With r²SCAN+rVV10, we obtain for a 5-layer stack of BN in Ab Ba Ab Ba Ab stacking (registry given bottom first, anions in caps) a distance between neighboring atomic planes at the interface of layers 1 and 2 from the bottom of 3.285 angstrom, a distance between neighboring atomic planes at the interface of layers 2 and 3 from the bottom of 3.269 angstrom, a distance between neighboring atomic planes at the interface of layers 3 and 4 from the bottom of 3.269 angstrom and a distance between neighboring atomic planes at the interface of layers 4 and 5 from the bottom of 3.285 angstrom.
With DFT-LDA, we obtain for 4-layer WS2 with AbA CaC AbA BcB stacking (registry given bottom first, anions in caps) (remark: not checked against measurements) a distance between neighboring atomic planes at the interface of layers 1 and 2 from the bottom of 2.938 angstrom, a distance between neighboring atomic planes at the interface of layers 2 and 3 from the bottom of 2.941 angstrom and a distance between neighboring atomic planes at the interface of layers 3 and 4 from the bottom of 2.936 angstrom.
Calculations on a 5-layer stack of MoS2 in AbA BcB CbC BaB AcA stacking (registry given bottom first, anions in caps) with optB86b-vdW (remark: not checked against measurements) yield a distance between neighboring atomic planes at the interface of layers 1 and 2 from the bottom of 3.036 angstrom, a distance between neighboring atomic planes at the interface of layers 2 and 3 from the bottom of 3.058 angstrom, a distance between neighboring atomic planes at the interface of layers 3 and 4 from the bottom of 3.036 angstrom and a distance between neighboring atomic planes at the interface of layers 4 and 5 from the bottom of 3.036 angstrom.